Task: estimate the r²SCAN result for sinoite (disilicon dinitride oxide) (biaxially strained by +4.5% in the (001) plane, cell otherwise fixed).
Answer: strain energy per atom 60.40 meV atom⁻¹ and average in-plane stress (σ_xx + σ_yy)/2 (tensile > 0) 17.98 GPa

Q: What does r²SCAN give for chalcopyrite copper aluminium diselenide (+2.25% axial strain in the [110] direction)?
A: The strain energy per atom is 2.798 meV atom⁻¹ and the uniaxial stress (tension positive) is 1.833 GPa.

Q: What does PET-OMat-S (machine-learned potential) give for Ga2PSb (P3m1) (+1% axial strain in the [1-100] direction)?
A: The strain energy per atom is 0.660 meV atom⁻¹ and the uniaxial stress (tension positive) is 0.818 GPa.

Task: estimate the r²SCAN result for InAl3P2Sb2 (Cm) (+2% biaxial strain in the (001) plane, other dimensions held).
Answer: strain energy per atom 9.594 meV atom⁻¹ and average in-plane stress (σ_xx + σ_yy)/2 (tensile > 0) 2.849 GPa

Task: estimate the B3LYP+SOC result for Hg2Zn3S2Te3 (R3m) (+3% shear deformation between [1-100] and [11-20]).
Answer: strain energy per atom 1.599 meV atom⁻¹ and σ_shear 0.613 GPa

Q: What does PBEsol+D3(BJ)-ATM+SOC give for CsAgPo (P4/nmm) (biaxial ε_∥ = +1%, (001) plane)?
A: The strain energy per atom is 0.653 meV atom⁻¹ and the average in-plane stress (σ_xx + σ_yy)/2 (tensile > 0) is 0.302 GPa.

Task: estimate the r²SCAN result for Ba2MgS2Br2 (I4/mmm) (biaxial ε_∥ = -1%, (100) plane).
Answer: strain energy per atom 1.468 meV atom⁻¹ and average in-plane stress (σ_xx + σ_yy)/2 (tensile > 0) -0.816 GPa

Q: What does rVV10 give for cooperite (platinum monosulfide) (+2% strain along [100], no Poisson relaxation)?
A: The strain energy per atom is 4.360 meV atom⁻¹ and the uniaxial stress (tension positive) is 3.574 GPa.

Task: estimate the DFT-LDA result for zinc-blende aluminium antimonide (-2% axial strain in the [111] direction).
Answer: strain energy per atom 3.411 meV atom⁻¹ and uniaxial stress (tension positive) -1.903 GPa

Task: estimate the r²SCAN result for K2MgGeSe4 (I-42m) (biaxial ε_∥ = +2.4%, (110) plane).
Answer: strain energy per atom 5.429 meV atom⁻¹ and average in-plane stress (σ_xx + σ_yy)/2 (tensile > 0) 1.290 GPa

Q: What does r²SCAN give for gallium(III) antimonide-I (biaxial ε_∥ = +0.8%, (111) plane)?
A: The strain energy per atom is 1.414 meV atom⁻¹ and the average in-plane stress (σ_xx + σ_yy)/2 (tensile > 0) is 0.966 GPa.

Q: What does r2SCAN+D3(BJ) give for In3GaSe2S2 (R3m) (biaxially strained by +2% in the (0001) plane, cell otherwise fixed)?
A: The strain energy per atom is 6.909 meV atom⁻¹ and the average in-plane stress (σ_xx + σ_yy)/2 (tensile > 0) is 1.998 GPa.

Task: estimate the SevenNet-0+D3(BJ) (machine-learned potential) result for cubic spinel zinc gallium oxide (+3% axial strain in the [110] direction).
Answer: strain energy per atom 5.103 meV atom⁻¹ and uniaxial stress (tension positive) 5.107 GPa

Q: What does MACE-MPA-0 (machine-learned potential) give for tetragonal silicon(IV) sulfide (I-42d) (biaxial ε_∥ = -0.8%, (100) plane)?
A: The strain energy per atom is 0.658 meV atom⁻¹ and the average in-plane stress (σ_xx + σ_yy)/2 (tensile > 0) is -0.578 GPa.

Q: What does PET-MAD-S 1.6 (machine-learned potential) give for PdAu2Sn4 (R-3m) (+3% strain along [0001], no Poisson relaxation)?
A: The strain energy per atom is 8.316 meV atom⁻¹ and the uniaxial stress (tension positive) is 3.635 GPa.

Q: What does WC give for wurtzite gallium(III) nitride (biaxial ε_∥ = +2%, (10-10) plane)?
A: The strain energy per atom is 10.84 meV atom⁻¹ and the average in-plane stress (σ_xx + σ_yy)/2 (tensile > 0) is 7.207 GPa.

Q: What does GGA-PBEsol give for Cs2SrPb2Se4 (C2/m) (biaxial ε_∥ = -1%, (001) plane)?
A: The strain energy per atom is 0.965 meV atom⁻¹ and the average in-plane stress (σ_xx + σ_yy)/2 (tensile > 0) is -0.446 GPa.

Q: What does PET-OMat-S (machine-learned potential) give for Al3PAsSb (P3m1) (biaxial ε_∥ = +0.8%, (11-20) plane)?
A: The strain energy per atom is 1.297 meV atom⁻¹ and the average in-plane stress (σ_xx + σ_yy)/2 (tensile > 0) is 1.042 GPa.

Q: What does r²SCAN give for Sc2InAlN4 (C2/m) (-2.4% uniaxial strain along [100], other dimensions held)?
A: The strain energy per atom is 9.022 meV atom⁻¹ and the uniaxial stress (tension positive) is -10.65 GPa.

Q: What does GGA-PBEsol give for Cd2Be2S3Se (R3m) (-1.5% uniaxial strain along [1-100])?
A: The strain energy per atom is 0.997 meV atom⁻¹ and the uniaxial stress (tension positive) is -1.067 GPa.

Q: What does CHGNet 0.3.0 (machine-learned potential) give for CoPd3 (P4/mmm) (biaxial ε_∥ = -1%, (001) plane)?
A: The strain energy per atom is 1.235 meV atom⁻¹ and the average in-plane stress (σ_xx + σ_yy)/2 (tensile > 0) is -1.346 GPa.

Task: estimate the SevenNet-l3i5 (machine-learned potential) result for Ba2CuO2F2 (I4/mmm) (+5.4% shear strain between [110] and [001]).
Answer: strain energy per atom 3.835 meV atom⁻¹ and σ_shear 1.374 GPa

Task: estimate the r²SCAN result for ScInGa2N4 (R-3m) (-2.4% biaxial strain in the (0001) plane).
Answer: strain energy per atom 21.04 meV atom⁻¹ and average in-plane stress (σ_xx + σ_yy)/2 (tensile > 0) -13.40 GPa

Task: estimate the r²SCAN result for B2NP (Pmc21) (-3.6% biaxial strain in the (100) plane, other dimensions held).
Answer: strain energy per atom 51.63 meV atom⁻¹ and average in-plane stress (σ_xx + σ_yy)/2 (tensile > 0) -28.05 GPa

Q: What does GGA-PBEsol give for alpha-B (R-3m) (+2.4% biaxial strain in the (0001) plane, other dimensions held)?
A: The strain energy per atom is 14.02 meV atom⁻¹ and the average in-plane stress (σ_xx + σ_yy)/2 (tensile > 0) is 12.32 GPa.

Q: What does GGA-PBEsol give for Ga2At3 (I41/amd) (biaxial ε_∥ = -0.75%, (110) plane)?
A: The strain energy per atom is 0.418 meV atom⁻¹ and the average in-plane stress (σ_xx + σ_yy)/2 (tensile > 0) is -0.262 GPa.

Task: estimate the optPBE-vdW result for MgLa2SnO6 (R-3) (+1.6% axial strain in the [0001] direction).
Answer: strain energy per atom 1.847 meV atom⁻¹ and uniaxial stress (tension positive) 2.973 GPa

Task: estimate the PET-OMat-S (machine-learned potential) result for CuAgB2S2Se2 (C2) (biaxial ε_∥ = +0.8%, (010) plane).
Answer: strain energy per atom 0.614 meV atom⁻¹ and average in-plane stress (σ_xx + σ_yy)/2 (tensile > 0) 0.753 GPa

Task: estimate the r²SCAN result for Al3P2As (I-4m2) (biaxial ε_∥ = +2%, (001) plane).
Answer: strain energy per atom 6.788 meV atom⁻¹ and average in-plane stress (σ_xx + σ_yy)/2 (tensile > 0) 2.511 GPa

Q: What does r²SCAN give for InGaAlN3 (P3m1) (+2% uniaxial strain along [0001])?
A: The strain energy per atom is 5.128 meV atom⁻¹ and the uniaxial stress (tension positive) is 6.814 GPa.

Q: What does PET-OMat-S (machine-learned potential) give for alpha-cadmium diphosphide (biaxial ε_∥ = +1.2%, (001) plane)?
A: The strain energy per atom is 1.944 meV atom⁻¹ and the average in-plane stress (σ_xx + σ_yy)/2 (tensile > 0) is 1.070 GPa.

Q: What does MS0 give for beta-beryllia (+2% axial strain in the [110] direction)?
A: The strain energy per atom is 3.024 meV atom⁻¹ and the uniaxial stress (tension positive) is 7.215 GPa.